Simulation summary

When In4P3As (Amm2) (+4.5% shear strain between [100] and [001]) is calculated with DFT (PBE) (remark: doubtful: the gap is so narrow that the bands may be crossed or inverted), the computed E_gap is 0.07 eV.